{"formula": "shorted SrRuO3(001)/BaTiO3(001)/SrRuO3(001) MFM stack (tetragonal P4mm ferroelectric, SrO electrode termination)", "case": "17 cation planes thick, ending in TiO2, at -1% biaxial strain, cubic perovskite SrRuO3 strained to fit the film, abrupt single-domain model, at the interface that the polarization points toward", "xc": "r²SCAN+rVV10", "remark": "not checked against measurements", "areal density of contacts from the film's Ti to the electrode's Sr [per nm²]": 26.0, "shortest length of contacts from the film's Ti to the electrode's Sr [Å]": 3.38, "mean length of contacts from the film's Ti to the electrode's Sr [Å]": 3.38, "areal density of contacts from the film's Ba to the electrode's Sr [per nm²]": 6.5, "shortest length of contacts from the film's Ba to the electrode's Sr [Å]": 4.01, "mean length of contacts from the film's Ba to the electrode's Sr [Å]": 4.01}